{"compound": "Ba-Ag-Pb compound BaAg2Pb2", "space_group": "I4/mmm, #139", "method": "hybrid DFT (HSE06)", "formation energy [eV per atom]": -0.32}
{"compound": "Sc-Zn-Al compound Sc2ZnAl3", "space_group": "R-3m, #166", "method": "SCAN+rVV10", "formation energy [eV per atom]": -0.53}
{"compound": "rock-salt AlN", "method": "LAK", "remark": "doubtful: it includes the strain energy of another functional's geometry", "formation energy [eV per atom]": -1.40, "measured": "AlN (P63mc): formation enthalpy = -76.5 kcal/mol (298 K)"}
{"compound": "barium indium gallium telluride BaInGaTe4", "space_group": "P-42m, #111", "method": "DFT (r2SCAN)", "formation energy [eV per atom]": -0.96}
{"compound": "SnSi6C", "space_group": "Cm, #8", "method": "optB86b-vdW", "remark": "doubtful: it includes the strain energy of another functional's geometry", "formation energy [eV per atom]": 0.20}
{"compound": "HfW2TiSi4", "space_group": "Pm", "method": "TM", "remark": "doubtful: it includes the strain energy of another functional's geometry", "formation energy [eV per atom]": -0.53}
{"compound": "Au2In2Sb", "space_group": "P-3m1", "method": "MS-B86bl", "remark": "doubtful: it includes the strain energy of another functional's geometry", "formation energy [eV per atom]": -0.15}
{"compound": "BaSrMg3O5", "space_group": "Imm2", "method": "DFT (r2SCAN)", "formation energy [eV per atom]": -2.76}
{"compound": "La-Ag-Zn compound LaAgZn2", "space_group": "Fm-3m, #225", "method": "optB88-vdW", "formation energy [eV per atom]": -0.27}
{"compound": "strontium iodide SrI2", "space_group": "P-62m, #189", "method": "DFT (r2SCAN)", "formation energy [eV per atom]": -2.06, "measured": "SrI2 (orthorhombic, Pbca): formation enthalpy = -568 kJ/mol"}
{"compound": "barium indium phosphide Ba3In2P4", "space_group": "C2/c, #15", "method": "MACE-MPA-0+D3(BJ) (machine-learned potential)", "formation energy [eV per atom]": -0.81}
{"compound": "RhAgCu2", "space_group": "Fm-3m", "method": "hybrid DFT (HSE06)", "remark": "doubtful: it includes the strain energy of another functional's geometry", "formation energy [eV per atom]": 0.09}
{"compound": "Li-Ti-Pd-Al compound LiTiPdAl", "space_group": "F-43m, #216", "method": "DFT-PBEsol", "formation energy [eV per atom]": -0.59}
{"compound": "V2NbMoC3", "space_group": "R3m", "method": "DFT-PBEsol", "formation energy [eV per atom]": -0.38}
{"compound": "Sc-Al-Ru compound ScAlRu2", "space_group": "Fm-3m, #225", "method": "RPA@r²SCAN", "formation energy [eV per atom]": -0.54}
{"compound": "strontium gold phosphide SrAuP", "space_group": "P-6m2, #187", "method": "optB88-vdW", "formation energy [eV per atom]": -1.02}